## orthorhombic CaAgPO₄ (space group Cmcm, No. 63)
r²SCAN results
density ρ: 4.49 g/cm3
energy above the lowest-energy combination of other phases: 21 meV per atom
energy of cohesion: 5.20 eV atom⁻¹

## Ca4MnO5 (space group I4/m)
a learned potential, harmonic, on a structure that the potential relaxed and DFT didn't results
frequency of the softest zone-centre optic mode with a machine-learning interatomic potential (negative when imaginary): 83 1/cm
highest zone-centre mode wavenumber from an ML force field neglecting LO/TO splitting: 444 1/cm
lowest vibrational wavenumber among modes that double the unit cell (machine-learned force field, negative when imaginary): 77 1/cm
frequency of the most unstable phonon mode with a machine-learned interatomic potential (negative, or 0 if all modes are stable): 0 1/cm
phonon ω_max (MLIP): 569 1/cm
mean phonon frequency ⟨ω⟩ (MLIP): 297 1/cm

## tetragonal Ba₄Zr₃O₁₀ (space group I4/mmm, No. 139), gap: G0W0, wavelength: 633, height: 127
MPB, on r2SCAN with the gap of G0W0 from r2SCAN results
minimum center-to-center spacing of two waveguides at a wavelength of 633 nm: 1147 nm

## orthorhombic ScIrGe (space group Pnma, No. 62)
r²SCAN results
plasma energy ħω_p (r2SCAN): 1.79 eV
r2SCAN square-wire resistivity ρ (w = 8 nm, T = 300 K): 108.6 μΩ·cm
electrical resistivity due to phonon scattering at 77 K, calculated with Ziman's formula and the r2SCAN functional: 15.60 μΩ·cm
Drude mean free time of electrons at 300 K from the r2SCAN functional: 15.6 fs
phonon-limited TCR at 300 K: 0.363 % per K
r2SCAN electrical resistivity anisotropy ratio (max/min): 2.51